Computed values

crystal & symmetry & system & functional & remark & result \\
\hline
wurtz-stannite CZGSe & - & +0.8% (100) biaxial strain & vdW-DF2 & - & strain energy 0.829 meV per atom; mean in-plane stress σ∥ (positive = tensile) 0.688 GPa \\
MgZnO2 & P3m1 & +3% uniaxial strain along [11-20], other dimensions held & LDA+U & - & strain energy 6.062 meV per atom; uniaxial stress (tension positive) 6.417 GPa \\
hexagonal ZrAu₂Al & P6₃/mmc & -2.4% (0001) biaxial strain & MACE-MPA-0 (machine-learned potential) & - & strain energy 18.65 meV per atom; mean in-plane stress σ∥ (positive = tensile) -6.688 GPa \\
rhombohedral zinc(II) oxide (ZnO) & R3m & -3% biaxial strain in (101̄0), no Poisson relaxation & Tersoff (force field) & - & strain energy 22.39 meV per atom; mean in-plane stress σ∥ (positive = tensile) -10.67 GPa \\
BeZn2Se2Te & P3m1 & +0.75% biaxial strain in the (10-10) plane & PET-OMAD-S+D3(BJ) (machine-learned potential) & - & strain energy 0.924 meV per atom; mean in-plane stress σ∥ (positive = tensile) 0.896 GPa \\
Nb4Co3Ni3Cu2 & Pm & -1.6% biaxial strain in the (001) plane & PET-MAD-S 1.6 (machine-learned potential) & - & strain energy 7.318 meV per atom; mean in-plane stress σ∥ (positive = tensile) -5.723 GPa \\
cubic perovskite BaNbO₃ & Pm3̄m & +0.5% (111) biaxial strain & PET-MAD-S 1.6 (machine-learned potential) & - & strain energy 0.623 meV per atom; mean in-plane stress σ∥ (positive = tensile) 1.452 GPa \\
orthorhombic V₃B₄ & Immm & +1.5% [001] uniaxial strain & MACE-MPA-0 (machine-learned potential) & - & strain energy 3.630 meV per atom; uniaxial stress (tension positive) 9.002 GPa \\
Ga5AlAs4Sb2 & P3m1 & -1.2% biaxial strain in the (0001) plane & N12 & - & strain energy 3.607 meV per atom; mean in-plane stress σ∥ (positive = tensile) -1.829 GPa \\
trigonal MgPb₃Sn₂Se₆ & P3m1 & -2% [112̄0] uniaxial strain & DFT-LDA & - & strain energy 2.238 meV per atom; uniaxial stress (tension positive) -1.404 GPa \\
monoclinic ordered InP₀.₅As₀.₅ & Pm & +1% (100) biaxial strain & GGA-PBEsol & - & strain energy 1.631 meV per atom; mean in-plane stress σ∥ (positive = tensile) 0.923 GPa \\
CdI2-type nickel dioxide & - & strained +2.25% in shear between [112̄0] and [11̄00] & MACE-MPA-0+D3(BJ) (machine-learned potential) & - & strain energy 0.995 meV per atom; shearing stress 1.312 GPa \\
tetragonal Pb₂CdS₃ & I4/mmm & +1% (110) biaxial strain & r2SCAN meta-GGA & - & strain energy 1.814 meV per atom; mean in-plane stress σ∥ (positive = tensile) 1.119 GPa \\
rokühnite (H₄FeO₂Cl₂) & - & +3% [001] uniaxial strain & r2SCAN meta-GGA & doubtful: the cells may be in different spin or electronic states, so their differences needn't come from the stated change & strain energy -8.212 meV per atom; uniaxial stress (tension positive) 0.372 GPa \\
ε-Au₃In & - & +2.25% biaxial strain in (001), no Poisson relaxation & r2SCAN meta-GGA & doubtful & strain energy 15.39 meV per atom \\
rhombohedral RbSmO₂ & R3̄m & +1.5% strain along [0001], no Poisson relaxation & MACE-MPA-0 (machine-learned potential) & - & strain energy 1.484 meV per atom; uniaxial stress (tension positive) 1.683 GPa \\
monoclinic Ni₂AgCu₅ & C2/m & -1% (010) biaxial strain & EAM (force field) & - & strain energy 1.294 meV per atom; mean in-plane stress σ∥ (positive = tensile) -1.629 GPa \\
cubic cuprous nitride (Cu₃N) & Pm3̄m & -0.8% (110) biaxial strain & PET-OMAD-S+D3(BJ) (machine-learned potential) & - & strain energy 0.936 meV per atom; mean in-plane stress σ∥ (positive = tensile) -1.474 GPa \\
monoclinic CdSn₅Te₆ & C2/m & +1% (001) biaxial strain & BLYP & - & strain energy 1.213 meV per atom; mean in-plane stress σ∥ (positive = tensile) 0.552 GPa \\
monoclinic Au₆Sn₅ & C2/c & +1.5% (001) biaxial strain & PET-OMat-S (machine-learned potential) & - & strain energy 1.695 meV per atom; mean in-plane stress σ∥ (positive = tensile) 0.781 GPa \\
cinnabar (HgS) & P3221 & -0.75% biaxial strain in the (11-20) plane & SevenNet-0+D3(BJ) (machine-learned potential) & - & strain energy 0.433 meV per atom; mean in-plane stress σ∥ (positive = tensile) -0.391 GPa \\
orthorhombic NiAgCuAl & Pmmm & +2% (001) biaxial strain & PET-MAD-S 1.6 (machine-learned potential) & - & strain energy 6.092 meV per atom; mean in-plane stress σ∥ (positive = tensile) 3.636 GPa \\
monoclinic Ba₂Bi₂O₇ & C2/m & -2.4% (010) biaxial strain & GGA-PBEsol & - & strain energy 4.915 meV per atom; mean in-plane stress σ∥ (positive = tensile) -1.448 GPa \\
CuAu-ordered CuInS2 & P-4m2 & -1% uniaxial strain along [110] & GGA-PBEsol & - & strain energy 0.279 meV per atom; uniaxial stress (tension positive) -0.403 GPa \\